## cubic SrTiO3 (Pm-3m)
LDA results
lattice constant a: 3.862 Å
density: 5.291 g/cm³
mean distance to the nearest neighbour: 2.091 Å
mean distance from Sr to its 12 nearest neighbours: 2.731 Å
measured: a = 3.905 Å (perovskite, 298 K, cubic or pseudocubic cell), density = 5.13 g/cm³ (isometric, single crystal)